Computed values

crystal & space group & case & functional & remark & result \\
\hline
Ir$_2$PdPt$_2$V & Cm & periodic 2/2 multilayer & HISS+SOC & - & DOS within ~0.4 eV of E$_F$ 0.680 states/eV per atom \\
Ag$_2$CdGaInZn & Pm & periodic 2/2 multilayer & DFT-LDA & doubtful: the cells may differ in a second way, such as a distortion that only some of them made, so their differences needn't come from the stated change & DOS within ~0.4 eV of E$_F$ 0.259 states/eV per atom \\
SSeTa & R3m & periodic 2/2 multilayer & rev-vdW-DF2 & - & DOS within ~0.4 eV of E$_F$ 0.655 states/eV per atom \\
As$_2$Cu$_3$Y & P$\bar{3}$m1 & - & SCAN+rVV10 & - & DOS within ~0.4 eV of E$_F$ 0.098 states/eV per atom \\
Ga$_4$HfSc & Pmma & periodic 2/2 multilayer & r2SCAN meta-GGA & - & DOS within ~0.4 eV of E$_F$ 0.308 states/eV per atom \\
SiTi$_2$ & I4/mcm & - & optB88-vdW & - & DOS within ~0.4 eV of E$_F$ 0.683 states/eV per atom \\
Mo$_5$Nb & C2/m & - & r2SCAN meta-GGA & - & DOS within ~0.4 eV of E$_F$ 0.517 states/eV per atom \\
AlAu$_2$Mg & P6$_3$/mmc & - & optB88-vdW & - & DOS within ~0.4 eV of E$_F$ 0.219 states/eV per atom \\
CaLaTeSe & P4/mmm & 1 + 1 superlattice & MVS & - & DOS within ~0.4 eV of E$_F$ 0.377 states/eV per atom \\
GeIrPdSiTi$_2$ & Pm & periodic 1/1 multilayer & r2SCAN meta-GGA & - & DOS within ~0.4 eV of E$_F$ 0.614 states/eV per atom \\
CdS$_2$Zn & P4/mmm & periodic 3/3 multilayer & DFT (PBEsol) & - & DOS within ~0.4 eV of E$_F$ 0.276 states/eV per atom \\
Co$_3$Mo$_4$Nb$_2$Ru$_3$ & Pmm2 & periodic 1/1 multilayer & DFT (PBEsol) & - & DOS within ~0.4 eV of E$_F$ 1.077 states/eV per atom \\
HgSeSn & Cmme & - & HSE06 hybrid DFT & - & DOS within ~0.4 eV of E$_F$ 0.121 states/eV per atom \\
Nb2MoRu4Ag & P4/mmm & - & BLYP & - & DOS within ~0.4 eV of E$_F$ 0.855 states/eV per atom \\
NiSnSr & C2/m & - & r2SCAN meta-GGA & - & DOS within ~0.4 eV of E$_F$ 0.515 states/eV per atom \\
HfPd & P4/nmm & - & rSCAN & doubtful: the average over energy may be far from the value at the Fermi level itself, and can even change the other way & DOS within ~0.4 eV of E$_F$ 0.851 states/eV per atom \\
Hf2Ti2In & Pmmm & 1 + 1 superlattice & WC & - & DOS within ~0.4 eV of E$_F$ 1.273 states/eV per atom \\
UOTe & P4/nmm & - & DFT (PBEsol) & doubtful & DOS within ~0.4 eV of E$_F$ 1.683 states/eV per atom; spin polarisation near the Fermi level 91.51 % \\
RhTi$_4$Zn & P4/mmm & periodic 1/1 multilayer & r2SCAN meta-GGA & - & DOS within ~0.4 eV of E$_F$ 0.639 states/eV per atom \\
Ga$_2$IrLi$_2$Ni$_2$Ru & P$\bar{4}$m2 & periodic 1/1 multilayer & DFT-LDA & - & DOS within ~0.4 eV of E$_F$ 0.706 states/eV per atom \\
GeIr$_2$NbSiTi & P$\bar{6}$m2 & periodic 2/2 multilayer & r2SCAN meta-GGA & doubtful: the cell's symmetry or starting geometry may have kept it from a lower structure & DOS within ~0.4 eV of E$_F$ 0.496 states/eV per atom \\
Ag2SnAs2 & P-3m1 & - & OFR2 & - & DOS within ~0.4 eV of E$_F$ 0.417 states/eV per atom \\
AuGaZr & P6$_3$/mmc & - & mBEEF & - & DOS within ~0.4 eV of E$_F$ 0.619 states/eV per atom \\
Sc$_{4}$Ru$_{2}$LiCu & P4/nmm & 2/2 superlattice & DFT (PBEsol) & - & DOS within ~0.4 eV of E$_F$ 0.580 states/eV per atom; isotropic shear modulus μ (Hill approximation) 39.97 GPa; isotropic Young's modulus in the Voigt–Reuss–Hill (VRH) scheme 107.0 GPa; Poisson's ratio (Voigt–Reuss–Hill average) 0.338; polycrystalline longitudinal sound velocity 5.348 km s⁻¹; S-wave velocity of the polycrystalline material 2.645 km s⁻¹ \\